{"compound": "Ca2Y2Au3", "space_group": "R-3m", "method": "DFT-LDA", "theoretical bandgap energy [eV]": 0.0}
{"compound": "Bi2Mg3", "space_group": "R-3c", "method": "HSE06 hybrid DFT", "remark": "doubtful: the gap is so narrow that the bands may be crossed or inverted", "theoretical bandgap energy [eV]": 0.1, "measured": "Bi2Mg3 (amorphous): optical gap 0.42 eV (film, annealed at 200 K, 40.4 at.% Bi, optical absorption)"}